Si–C bond cleavage by HF in the low-k organosilicate cluster model Si(CH3)3-CH3 in aqueous solution, 3 additional explicit water molecules, 1 M etchant, direct pathway without adduct formation by LC-ωPBE-D3(BJ)/SMD//B3LYP-D4 (remark: this method missed its lab check) -> ΔG of the reactant complex vs. separated reactants (25 °C) 26.5 kJ mol⁻¹, ΔG‡ of the first step (H transfer) measured from the separated reactants at 25 °C 160.2 kJ mol⁻¹, relative Gibbs energy of the intermediate (bond unbroken, 25 °C, separated reactants = 0) 150.4 kJ mol⁻¹, Gibbs energy of the second transition state relative to the separated reactants (Si-F forms and Si-C breaks, 25 °C) 160.5 kJ/mol, free energy of the product complex with respect to the isolated reactants at 25 °C -84.3 kJ mol⁻¹
the aqueous oxidation of the Ge-Si bond of Ge(SiH3)(OH)2-SiH3 (a cluster model of SiGe) by H2SO5, 3 further explicit waters, etchant at 1 mol/L, its parts already together, multistep oxidation by LC-ωPBE-D3(BJ)/SMD//B3LYP-D4 (remark: this method missed its lab check) -> ΔG of the reactant complex vs. separated reactants (25 °C) 5.9 kJ mol⁻¹, free energy of TS1 (Ge–O formation with H transfer) relative to the isolated reactants at 25 °C 39.8 kJ mol⁻¹, Gibbs free energy of the intermediate (adduct) relative to the separated reactants at 25 °C 12.3 kJ mol⁻¹, free energy of the second transition state (formation of the Si-O bond, cleavage of the Ge-Si and O-O bonds and hydrogen transfer) with respect to the isolated reactants at 25 °C 111.6 kJ mol⁻¹, free energy of the product complex with respect to the isolated reactants at 25 °C -458.8 kJ mol⁻¹